First-principles data

With binary-encounter-Bethe (BEB) theory on Hartree-Fock orbitals with an ωB97M-V threshold, we obtain for gaseous AsH2 (name: arsenic dihydride) (remark: not checked against measurements) a peak total electron-impact ionization cross section of 5.07 Å² and an electron energy at the peak of the ionization cross section of 55 eV.
With BEEF-vdW on rescaled rev-vdW-DF2 geometries, we obtain for Al in place of one Cu atom 3.5 Å below the Al-terminated θ-CuAl2(001) surface (remark: the same calculation in rev-vdW-DF2 missed its lab check on pure metals) a substitution energy (Al taken from solid Al, Cu returned to solid Cu) of 0.81 eV.
Calculations on the reaction O-H* + HfI4 → O-HfI3* + HI on β-Si3N4(0001) with surface group densities of 6.0 nm⁻² (OH) and 6.0 nm⁻² (NH) (1.50 nm² surface unit cell) with optB88-vdW//r²SCAN+rVV10 (remark: not checked against measurements; the slab has a lower form) yield a reaction energy (from the separated reactants to the adsorbed products) of -0.95 eV, a reaction energy (from the separated reactants to the separated products) of -0.48 eV and a desorption energy of the gaseous product of 0.47 eV.
Calculations on gaseous Ta(NEtMe) (name: (ethylmethylamido)tantalum) with ωB97M-V//ωB97X-D3(BJ) (remark: not checked against measurements) yield a vertical electron affinity of 0.08 eV, an adiabatic electron affinity of 0.17 eV and an anion vertical detachment energy of 0.24 eV.
With r²SCAN+rVV10, we obtain for beryllium-doped wurtzite ZnO (8.33% of cation sites) ((0001) layer biaxially strained by +2%, one Zn44Be4O48 quasirandom cell, no configurational averaging) (remark: this method missed its lab check) an optical permittivity perpendicular to c of 4.22 and an optical permittivity along c of 4.23.
With r²SCAN+rVV10, we obtain for CH2 adsorbed on Ru(0001) bearing a monolayer H overlayer in fcc hollows (molecular adsorption, coverage 0.99 nm⁻²) (remark: not checked against measurements; a bond of the surface opens) an adsorption energy (negative if bound) of -3.88 eV.
With LDA on rescaled PBEsol geometries, we obtain for the (7 -1 1) free surface of Cu in Fm-3m (non-reconstructed, misoriented from the (100) plane) (remark: not checked against measurements) a surface energy of 2.06 J/m2.
Calculations on a germanium-on-zirconium substitution in monoclinic ZrO2 in P21/c (μ_tot(q = +1) = 1 μB, μ_tot(q = 0) = 0 μB) with HISS (remark: the host itself traps this carrier about as well; this method missed its lab check) yield a transition level above valence band (+1/0) of 1.09 eV and a transition level below conduction band (+1/0) of 5.05 eV.
With B2GP-PLYP-D3(BJ)//ωB97X-D3(BJ), we obtain for the removal of NH3 from gaseous TaCl5(NH3) to leave TaCl5 (remark: not checked against measurements) a bond dissociation energy at 0 K of 1.23 eV.
With r2SCAN, we obtain for an unsupported 0.84-nm-thick nanosheet with (001) faces, made of NiSi in Pnma (slab of 12 atomic planes cleaved to leave Si 0.59 Å above the underlying Ni plane on each face, conduction along [010] at 300 K) (remark: not checked against measurements; a slightly lower magnetic state may exist) a ballistic conductance per width (Fermi level shifted by -0.2 eV) of 6.18 G₀/nm, a ballistic conductance per width (Fermi level shifted by -0.1 eV) of 6.41 G₀/nm, a ballistic conductance per width (Fermi level shifted by +0.1 eV) of 7.33 G₀/nm and a ballistic conductance per width (Fermi level shifted by +0.2 eV) of 6.77 G₀/nm.
With transition-state theory on ωB97M-V//PBE0-D3(BJ), we obtain for the gas-phase reaction SnMe3(O2CH) → SnHMe3 + CO2 (remark: not checked against measurements) a log10 of the high-pressure rate constant in s⁻¹ (200 °C) of -5.9, a log10 of the high-pressure rate constant in s⁻¹ (300 °C) of -2.5 and a log10 of the high-pressure rate constant in s⁻¹ (400 °C) of -0.2.
With r2SCAN, we obtain for polar orthorhombic (Pca21) Hf0.5Zr0.5O2 with Yb on 18.8% of the cation sites and compensating vacancies on 4.69% of the O sites (stress-free, one quasi-random Hf13Zr13Yb6O61 cell, single domain, axis 1 the long one and 3 along the polarization as counted from fluorite) (remark: not checked against measurements; the polar phase is strongly distorted) an elastic constant C44 of 70 GPa, an elastic constant C55 of 60 GPa and an elastic constant C66 of 85 GPa.
Calculations on atomic H on F/Si(111) with a single F bonded to each top Si atom (0.87/nm² coverage) with r²SCAN+rVV10 (remark: an idealized termination; a bond of the surface opens) yield a shortest bond from adsorbate H to surface Si of 1.49 Å.
With r²SCAN+rVV10, we obtain for polar orthorhombic HfO2 (space group 29) with a cation-site Ti fraction of 6.25% (εxx = εyy = -2% referred to the polar phase's (001) plane, this phase's own lowest-energy orientation, one SQS realization, Hf30Ti2O64) (remark: not checked against measurements) an energy relative to the polar Pca21 film of -21.4 meV per formula unit.
Calculations on the dissociation of adsorbed CHNH into adsorbed CNH and H on the Al/Co-terminated CoAl(110) surface with optB88-vdW//rev-vdW-DF2 (remark: not checked against measurements) yield a reaction energy (each species adsorbed separately) of 0.06 eV.
Calculations on an O atom (bonded to 2 In and 2 Zn; 3.87 Å from the defect) at an O vacancy holding two H (charge +2; as one H on metal and a hydroxyl; the missing O was bonded to 2 In and 1 Zn; nearest metals Zn at 1.9 Å, In at 2.0 Å, In at 2.3 Å, In at 3.2 Å and In at 3.4 Å) in amorphous In-Zn-O with In:Zn = 1:1 with r2SCAN (remark: such values missed their lab check; a learned potential made the glass) yield a quadrupole coupling C_Q of ¹⁷O of 2.69 MHz and a field-gradient asymmetry η of 0.39.
Calculations on the complex formed by a zinc antisite on the gallium site and a magnesium-on-zinc substitution in InGaZnO4 in P2/m (Ga and Zn ordered in rows, charge -1, atom: Zn with 5 O at 1.98 to 2.34 Å, part of the defect) with HSE06 ΔSCF on r²SCAN geometries (remark: such values missed their lab check, which had only other elements) yield a core-level Zn 2p binding-energy shift (relative to the perfect crystal) of -0.55 eV.
Calculations on the etch step (*Si)2(*SiF)GeF + F(g) → (*Si)2GeF2 + *SiF• (F• breaking the Ge-Si dimer bond, from the Ge side) on Si0.5Ge0.5(100)-(2×1), with one F on each dimer atom (at a site where one Ge atom starts bonded to F at 1.74, Si at 2.40, Si at 2.41, Si at 2.46 Å, 1.22 nm² cell) with HSE06-D3(BJ)//r²SCAN+rVV10 with a ωB97M-V cluster correction (remark: r2SCAN+rVV10 missed its lab check on barriers; a barrierless path may exist; its electronic state is in doubt; one random arrangement of the alloy; semilocal DFT tends to lower or remove radicals' barriers) yield a transition-state energy (relative to the separated reactants) of -2.36 eV and a reverse barrier of 0.67 eV.
Calculations on the gas-phase dissociative ionization e⁻ + SnH2(NHMe2) → SnH(NHMe2)⁺ + H + 2 e⁻ with ωB97M-V//ωB97X-D3(BJ) (remark: not checked against measurements) yield a thermochemical threshold energy at 0 K of 8.68 eV.
Calculations on 3C-SiC (F-43m) with Sn on 3.7% of the C sites (1.8×10²¹ cm⁻³) (periodic array of neutral dopants, at the undoped r2SCAN lattice, no spin-orbit coupling) with TASK on r²SCAN geometries (remark: not checked against measurements; the valence band edge is ill-defined) yield a shift on doping of the lowest level into which the valence band edge splits of -0.288 eV, a spectral weight of the lowest level into which the valence band edge splits of 74 %, a shift on doping of the second-lowest level into which the valence band edge splits of 1.584 eV and a spectral weight of the second-lowest level into which the valence band edge splits of 19 %.
Calculations on a cadmium-on-aluminum substitution in B3 AlAs with HSE06 yield a distance from the Cd atom to its nearest neighbour, As (charge 0) of 2.55 Å, a displacement of the Cd atom from the lattice site (charge 0) of 0.07 Å, a distance from the Cd atom to its nearest neighbour, As (charge -1) of 2.57 Å and a displacement of the Cd atom from the lattice site (charge -1) of 0.04 Å.
With transition-state theory on r²SCAN-D4//PBE0-D3(BJ), we obtain for the gas-phase reaction Zr(OMe)3(OEt) → Zr(OH)(OMe)3 + C2H4 (remark: not checked against measurements) a log10 of the high-pressure rate constant in s⁻¹ (200 °C) of -14.7, a log10 of the high-pressure rate constant in s⁻¹ (300 °C) of -9.7 and a log10 of the high-pressure rate constant in s⁻¹ (400 °C) of -6.1.
With r²SCAN-D4//ωB97X-D3(BJ), we obtain for gaseous Se(OH)(OiPr) (name: hydroxo(isopropoxo)selenium) (remark: not checked against measurements; the ion is at best metastable) an adiabatic ionization energy of 8.00 eV.
Calculations on an O atom (bonded to 1 In, 1 Ga and 2 Zn; 3.72 Å from the defect) at an O vacancy holding one H (charge +1; as H on metal; the missing O was bonded to 1 In, 2 Ga and 1 Zn; nearest metals Ga at 2.0 Å, Ga at 2.2 Å, Zn at 2.2 Å, In at 2.6 Å and Ga at 2.9 Å) in a-In–Ga–Zn–O with cation ratio In:Ga:Zn = 2:3:1 with r2SCAN (remark: such values missed their lab check; a learned potential made the glass; includes a lasting rearrangement of the glass; the sign means little, as η is near 1) yield a quadrupole coupling C_Q of ¹⁷O of -2.71 MHz and a field-gradient asymmetry η of 0.91.
With optB88-vdW//rev-vdW-DF2, we obtain for Mo(CH3C(CH2)(CH3)N)((CH3)3CN) adsorbed on Mo(321) (remark: the same calculation in rev-vdW-DF2 missed its lab check) a formation energy (against Mo(s), CH4(g), NH3(g) and H2(g)) of 1.71 eV.
With r²SCAN+rVV10, we obtain for t-phase Hf0.5Zr0.5O2 (space group P42/nmc) with 3.12 cation% Ge and 3.12 cation% Ti (stress-free, Hf15Zr15GeTiO64 SQS supercell, one configuration) a mean Bader charge of Ge of 2.50 e, a mean Bader charge of Hf of 2.74 e, a mean Bader charge of Zr of 2.70 e, a mean Bader charge of Ti of 2.34 e and a mean Bader charge of O of -1.35 e.
Calculations on a Zn atom (bonded to 5 O; 3.36 Å from the defect) at an O vacancy holding one H (charge +1; as H on metal; the missing O was bonded to 2 In and 1 Zn; nearest metals In at 1.8 Å, Zn at 1.9 Å, In at 2.1 Å, In at 3.3 Å and Zn at 3.4 Å) in a-In–Ga–Zn–O with cation ratio In:Ga:Zn = 3:1:1 with r2SCAN (remark: such values missed their lab check; a learned potential made the glass; includes a lasting rearrangement of the glass) yield a quadrupole coupling C_Q of ⁶⁷Zn of -13.6 MHz and a field-gradient asymmetry η of 0.55.
Calculations on a copper-on-gallium substitution in wurtzite GaN in P63mc (charge 0, spin 1, about Cs symmetry, nucleus: Ga with 4 N at 1.94 to 1.96 Å, 3.18 Å from the atom with the most spin) with HSE06 yield a quadrupole coupling eQVzz/h of ⁶⁹Ga of 6.32 MHz, a field-gradient asymmetry η of 0.58, a net spin on the atom (in its Voronoi cell) of 0.003 electrons, a net s spin on the atom (in its PAW sphere) of -0.002 electrons, a net p spin on the atom (in its PAW sphere) of -0.001 electrons and a net d spin on the atom (in its PAW sphere) of 0.005 electrons.
With r²SCAN+rVV10, we obtain for atomic O adsorbed on hydroxylated monoclinic HfO2(-111), with 2.3 terminal OH and 2.3 bridging OH per nm² (0.76/nm² coverage) a deformation energy of the surface of 0.56 eV, an interaction energy of the deformed adsorbate and surface of -3.17 eV, a nonlocal dispersion term of the adsorption energy of -0.11 eV, a zero-point energy change on adsorption of 0.09 eV and a highest harmonic wavenumber of the adsorbate of 907 cm-1.
With transition-state theory on HSE06-D3(BJ)//r²SCAN+rVV10, we obtain for the reaction O-[C5H13O2Si]* + Ru(EtCp)2 → O-Ru(EtCp)* + [C5H13O2Si]EtCp (Ru(EtCp)2 = bis(ethylcyclopentadienyl)ruthenium) at a full inhibitor layer of trimethoxy(propyl)silane (bound by Si(nPr)(OMe)3 + H* → SiC5H13O2* + CH4O; 1.6 per nm²), less one molecule per cell, on a-Ta2O5 with an OH site density of 4.7 sites/nm² (1.27 nm² surface unit cell, gas-phase pressure of 10 Pa) (remark: not checked against measurements; from a constrained structure, not a true saddle; one patch of a glass that a learned potential made; the final products' energy is unknown; the slab has a lower form; with estimated vibrations) a log10 of the net rate per site in s⁻¹, ignoring competing reactions (150 °C) of -59.1, a log10 of the net rate per site in s⁻¹, ignoring competing reactions (250 °C) of -48.0 and a log10 of the net rate per site in s⁻¹, ignoring competing reactions (350 °C) of -40.7.
With RPBE, we obtain for coherently strained Rh on Ni(110) (remark: the same calculation in r2SCAN+rVV10 missed its lab check on wetting; the program warned about an electronic state) an energy per atom to add monolayer 3 from the unstrained bulk metal of 0.26 eV.
Calculations on a single Ru adatom on bare RuAl(110) with RPBE (remark: the same calculation in r2SCAN+rVV10 missed its lab check on metal adatoms; functionals disagree on its spin) yield an adsorption energy from the free atom (negative if bound) of -4.558 eV.